First-principles data

Task: estimate the r²SCAN result for A15 Mo3Ga (Pm-3n) (+1.5% uniaxial strain along [001], other dimensions held).
Answer: DOS near EF (about ±0.2 eV) 0.435 states/eV per atom, E_strain 4.350 meV/atom and σ_uniaxial (tensile > 0) 6.373 GPa

Q: What does PET-OMat-S (machine-learned potential) give for fluorite-type Al₂Cu (Fm3̄m, no. 225) (+3% biaxial strain in the (001) plane, other dimensions held)?
A: The lowest zone-center optical phonon frequency (negative if imaginary) is 226.5 cm⁻¹.

Task: estimate the PBEsol result for RuCoSi₄ (R3̄m, no. 166) (at 6 GPa).
Answer: mean atomic volume 13.2 Å³/atom

Q: What does rev-vdW-DF2 give for PbTi₂GeO₆ (P4mm, no. 99)?
A: The formation energy per atom is -2.45 eV/atom.

Q: What does rev-vdW-DF2 give for SnMoS₂Se₂ (P6̄m2, no. 187)?
A: The mean atomic volume is 21.4 Å³/atom.

Task: estimate the SevenNet-0 (machine-learned potential) result for K₃SbNb₂O₉ (P4/mmm, no. 123) (remark: without LO-TO splitting).
Answer: highest Γ-point phonon frequency 773 cm⁻¹

Task: estimate the WC result for a 2D sheet of WSeTe (-1% biaxial strain in its plane).
Answer: average electron effective mass 0.51 m0

Q: What does WC give for MnZn (Pm3̄m, no. 221) (on the lattice of AgZn)?
A: The net magnetic moment μ is 1.74 μ_B/atom.

Task: estimate the PET-OMat-S (machine-learned potential) result for ordered Sc₀.₈In₀.₂N (C2/m, no. 12) (-1% uniaxial strain along [100]).
Answer: mean atomic volume 11.8 Å³/atom

Task: estimate the PBEsol result for Ti4AlN3 (P63/mmc) (+2% biaxial strain in the (0001) plane).
Answer: E_strain 12.58 meV/atom and average of the two in-plane principal stresses (tension taken as positive) 8.812 GPa

Task: estimate the GLLB-SC result for PbSnSSe (Pm, no. 6).
Answer: hole effective mass (harmonic mean over directions) 0.613 m0

Task: estimate the MACE-MPA-0 (machine-learned potential) result for YRu₃Si₂ (P6/mmm, no. 191) (-1% biaxial strain in the (11-20) plane).
Answer: E_strain 2.717 meV/atom and average of the two in-plane principal stresses (tension taken as positive) -2.698 GPa

Q: What does PBEsol give for BaLi2 (P6/mmm)?
A: The formation energy per atom is 0.06 eV/atom.

Q: What does PBEsol give for Au₂O₃I (R3̄m, no. 166)?
A: The mean atomic volume is 16.9 Å³/atom.

Task: estimate the PBEsol result for Na₂Ba₂H₃F₃ (P4̄m2, no. 115).
Answer: hole effective mass (harmonic mean over directions) 2.019 m0

Q: What does PET-OMat-S (machine-learned potential) give for PbCdSSe (P6₃mc, no. 186) (-2.25% uniaxial strain along [0001])?
A: The mean atomic volume is 29.5 Å³/atom.